Calculated properties

Formula	Space group	Method	Remark	Magnetic moment per atom [μ_B/atom]
tetragonal CdZnSi2As4	No. 82	HSE06	-	0.00
monoclinic K3MoO3(PO4)	No. 12	r2SCAN	-	0.00
rhombohedral RaPoO3	No. 161	HSE06	-	0.00
rhombohedral Cu2ZrCl6	No. 148	r²SCAN+D4	-	0.00
rhombohedral Cs3RbAgAu3	No. 166	r²SCAN+rVV10	-	0.00
LaCuSi3	I4mm	r2SCAN	-	0.00
tetragonal YAcNb2O8	No. 82	r²SCAN+rVV10	-	0.00
Ga2SiO5	P-1	r2SCAN	-	0.00
tetragonal CaPtN	No. 131	r²SCAN+rVV10	-	0.00
NaCaPt2P2	P-3m1	PBE	-	0.00
monoclinic K4OBr2	No. 12	r2SCAN	-	0.00
cubic NbWMoRe	No. 216	rev-vdW-DF2	-	0.00
BaSnBrCl3	P21/m	r²SCAN+rVV10	-	0.00
tetragonal SrMgPd	No. 129	r2SCAN	-	0.00
Ni2ZrGe	P63/mmc	r2SCAN	the magnetic order is undecided	0.07
monoclinic MgZn3Ti2O8	No. 15	PBE0	-	0.00
trigonal K2ThI6	No. 162	r²SCAN+rVV10	-	0.00
CsLi(N3)(OH)	Pnma	r2SCAN	-	0.00
Zn2Ga2Te3Cl4	P1	r²SCAN+rVV10	-	0.00
AgGaGeS4	I-4	r²SCAN+rVV10	-	0.00
tetragonal KYNi3As3O	No. 129	r2SCAN	-	0.00
SeO2	Ama2	r²SCAN+D4	-	0.00
KLi2ThP2	P-3m1	r2SCAN	-	0.00
rhombohedral ScBr3	No. 148	r²SCAN+rVV10	-	0.00
K2PdI4	P4/mmm	r2SCAN	-	0.00
orthorhombic AuSbTe	No. 29	r2SCAN	-	0.00
rhombohedral ScNb2C2	No. 166	r2SCAN	-	0.00
orthorhombic Li4SnS4	-	r2SCAN	-	0.00
hexagonal Na2InO2F	No. 194	r2SCAN	-	0.00
hexagonal SrCu2	No. 191	r²SCAN+rVV10	-	0.00
trigonal Sc4SnCN2	No. 156	r2SCAN	-	0.00
rhombohedral LaYSc	No. 160	r2SCAN	-	0.00